Cr<sub>4</sub>GaC<sub>2</sub>As(0001) (P6<sub>3</sub>/mmc, no. 194)
functional: r²SCAN
WF: 5.40 eV

Y2ZrBi2Se (P63/mmc), (21-30) surface
functional: r²SCAN
WF: 3.68 eV

VCr2C (Cmcm), (130) surface, no spin
functional: r²SCAN
WF: 4.67 eV

Cr3TeSe2 (Cmcm), (010) surface
functional: r2SCAN+rVV10
WF: 4.77 eV

GaSnSb (P63/mmc), (11-21) surface
functional: r2SCAN+rVV10
WF: 4.64 eV

B2 RuGa (Pm-3m), (221) surface
functional: r²SCAN
WF: 4.78 eV

ScMo2N3 (P63/mmc), (10-12) surface
functional: r²SCAN
WF: 3.94 eV

VCo(211) (Pm-3m, no. 221)
functional: r2SCAN+rVV10
WF: 4.18 eV

HfZn(210) (Pm-3m, no. 221)
functional: r²SCAN
WF: 4.07 eV

CrFe<sub>2</sub>P<sub>3</sub>(111) (P2<sub>1</sub>/c, no. 14)
functional: r²SCAN
WF: 4.76 eV

L12 CrPt<sub>3</sub>(221)
functional: r²SCAN
WF: 4.94 eV

TiBe (Pm-3m), (211) surface
functional: r²SCAN
WF: 3.81 eV

HfTa<sub>2</sub>CoB<sub>3</sub>(130) (Cmcm, no. 63)
functional: r²SCAN
WF: 4.40 eV

LiMnC (P4/nmm), (001) surface
functional: PBEsol
WF: 1.89 eV

Fe<sub>5</sub>B<sub>2</sub>P(001) (I4/mcm, no. 140)
functional: r²SCAN
WF: 4.84 eV

Th2PaAuAs2 (P-3m1), (01-12) surface
functional: r2SCAN+rVV10
WF: 3.42 eV